Computed values

DFT-HSE06 run on Ag2CdGeSe3Te in Cm, +1% uniaxial strain along [100] finished: longest center-to-vertex distance in the Ag coordination polyhedron = 2.778 Å, mean transverse normal strain = -0.332 %